When polar orthorhombic (Pca21) ZrO2 with Bi on 18.8% of the cation sites and compensating vacancies on 4.69% of the O sites (stress-free, one quasi-random Zr26Bi6O61 cell) is calculated with r2SCAN+rVV10 (remark: a more distorted form of the stress-free polar phase is lower), the mean Bader charge of Bi is 1.96 e, the mean Bader charge of Zr is 2.68 e and the mean Bader charge of O is -1.33 e.